Computed values

LiBaSb in P63/mmc | r2SCAN+rVV10 | r.m.s. amplitude of thermal vibration of Li along the c-axis at T = 298 K: 0.193 Å | root-mean-square displacement of lithium perpendicular to the c axis at 298 K: 0.126 Å | r.m.s. amplitude of thermal vibration of Ba along the c-axis at T = 298 K: 0.108 Å | root-mean-square displacement of barium perpendicular to the c axis at 298 K: 0.114 Å | r.m.s. amplitude of thermal vibration of Sb along the c-axis at T = 298 K: 0.124 Å | root-mean-square displacement of antimony perpendicular to the c axis at 298 K: 0.094 Å
NiSeO3·2H2O in P21/c | r2SCAN+U | Se rms displacement from equilibrium along a, ⟨u_a²⟩^(1/2), at 298 K: 0.081 Å | Se rms displacement from equilibrium along b, ⟨u_b²⟩^(1/2), at 298 K: 0.088 Å | r.m.s. amplitude of thermal vibration of Se along the c-axis at T = 298 K: 0.084 Å | O rms displacement from equilibrium along a, ⟨u_a²⟩^(1/2), at 298 K: 0.103 Å | O rms displacement from equilibrium along b, ⟨u_b²⟩^(1/2), at 298 K: 0.109 Å | r.m.s. amplitude of thermal vibration of O along the c-axis at T = 298 K: 0.112 Å
K$_3$NpO$_6$ in P2$_1$/c, #14 | r²SCAN | O rms displacement from equilibrium along a, ⟨u_a²⟩^(1/2), at 298 K: 0.136 Å | O rms displacement from equilibrium along b, ⟨u_b²⟩^(1/2), at 298 K: 0.132 Å | r.m.s. amplitude of thermal vibration of O along the c-axis at T = 298 K: 0.123 Å
Sm2ThS5 in Pnma | r²SCAN | S rms displacement from equilibrium along a, ⟨u_a²⟩^(1/2), at 298 K: 0.091 Å | S rms displacement from equilibrium along b, ⟨u_b²⟩^(1/2), at 298 K: 0.090 Å | r.m.s. amplitude of thermal vibration of S along the c-axis at T = 298 K: 0.087 Å